Calculated properties

RPBE//r2SCAN+rVV10 gives the reaction O-SiHMe2* + NH3 → O-SiMe2(NH2)* + H2 (co-reactant's ligand exchange; following O-H* + SiH2Me2 → O-SiHMe2* + H2; the grafted Si is bonded to one O of the surface) on (101) face of α-cristobalite (SiO2) bearing 4.9 single silanols (≡Si–OH) per square nanometre (calculated in a cell of 1.63 square nanometers) (remark: r2SCAN+rVV10 missed its lab check on barriers) an activation energy from the adsorbed state of 1.56 eV, an E(TS) − E(separated reactants) of 1.22 eV and a backward activation energy from the adsorbed product complex of 1.82 eV.
rev-vdW-DF2//r2SCAN+rVV10 predicts that the etch step (*Ge)3GeI + I2(g) → (*Ge)2GeI2 + *GeI (I2 breaking the Ge-Ge back bond) on Ge(111), with one H on each top Ge atom (1.25 nm² cell) (remark: r2SCAN+rVV10 missed its lab check on barriers; a lower path may exist; other bonds change too) has an activation energy from the adsorbed state of 1.75 eV, an energy of the TS referenced to the separated reactants of 1.31 eV and an overall barrier height, max(Ej − Ei) for state j after state i of 1.75 eV.